First-principles data

- L12 Pt3Ga, -0.75% [111] uniaxial strain: GGA-PBEsol lattice parameter along the a axis 3.886 Å, calculated density 18.54 g/cm³, average nearest-neighbor distance 2.739 Å, shortest Ga nearest-neighbour distance 2.739 Å, longest Ga–neighbour distance in the first coordination sphere 2.757 Å, mean transverse strain ε_trans 0.235 %; vs experiment: unstrained Pt3Ga (γ', AuCu3 type, Pm-3m): a = 3.892 Å